## AgCdAlTe₃ (Cm), Ga on the Cd site (Ga(Cd)), 1 in every 6 substituted
DFT (r2SCAN) results
remark: doubtful: the moment doesn't fit the electron count, so bands are partly filled on this k-mesh
net spin moment of the cell: 0.889 μB
largest spin moment on one atom: 0.204 μB

## Zr₂TiSiO₈ (Cmm2), Bi on the Zr site (Bi(Zr)) (site 1 of 2), 1 in every 8 substituted
DFT (PBEsol) results
net spin moment of the cell: 1 μB
largest spin moment on one atom: 0.141 μB

## Ba₃SrTa₂O₉ (P6₃/m), neutral antisite Sr on the Ta sublattice (Sr(Ta)), 30-atom simulation cell
LAK results
net spin moment of the cell: 3 μB
largest spin moment on one atom: 0.843 μB

## MgCrP2O7 (C2), As substituting for P, 12.5% As
DFT (PBEsol) results
remark: doubtful: the cell isn't fully relaxed
net spin moment of the cell: 16 μB
largest spin moment on one atom: 3.284 μB

## Sr₂AlNbO₆ (Fm-3m), Sn on the Nb site (Sn(Nb)), 1 in every 4 substituted
DFT (PBEsol) results
remark: doubtful
net spin moment of the cell: 0.290 μB
largest spin moment on one atom: 0.025 μB

## Cs₂SiH₆ (Fm-3m), Ga on the Si site (Ga(Si)), 1 in every 8 substituted
DFT (LDA) results
net spin moment of the cell: 1 μB
largest spin moment on one atom: 0.059 μB

## zircon-type ScVO₄, Li on the Sc site (Li(Sc)), 1 in every 6 substituted
RS-DDH results
remark: doubtful
net spin moment of the cell: 2 μB

## monoclinic ZrO2 (P21/c), Lu substituting for Zr, 6.25% Lu
SCAN+rVV10 results
net spin moment of the cell: 1 μB
largest spin moment on one atom: 0.097 μB

## HfSiO4 (I41/amd), Ru substituting for Si, 1 in 8
DFT (r2SCAN) results
remark: doubtful: two programs disagree under PBEsol
net spin moment of the cell: 2 μB
largest spin moment on one atom: 1.058 μB

## In3Al5P8 (R3m), neutral Al interstitial, 48-atom cell
r²SCAN+D3(BJ) results
remark: doubtful
net spin moment of the cell: 0.086 μB
largest spin moment on one atom: 0.003 μB

## Al₄GaP₃As₂ (Cm), neutral vacant As site (Va(As)) (next to 3 Al and 1 Ga), 30-atom simulation cell
r²SCAN+D3(BJ) results
net spin moment of the cell: 1 μB
largest spin moment on one atom: 0.165 μB

## Cs₂PdSeTe (Cm), As on the Te site (As(Te)), 1 in every 7 substituted
DFT (r2SCAN) results
net spin moment of the cell: 1 μB
largest spin moment on one atom: 0.318 μB